First-principles data

According to r2SCAN+rVV10, a surface Ru atom (bonded to 6 Al and 4 Ru, and to F of the adsorbate; level with the adsorbate-free surface's top heavy atom) beside reacted ClF3 (split into Cl (on Al and Ru), F (on Al and Ru) and 2 × F (on Al)) on bare RuAl(110) (coverage 1.00 per nm²) (remark: other products may be lower) has a shortest bond length Ru-Al of 2.48 Å, a longest bond length Ru-Al of 2.75 Å, a shortest bond length Ru-Ru of 2.71 Å, a longest bond length Ru-Ru of 3.22 Å and a bond length Ru-F (to the adsorbate) of 2.43 Å.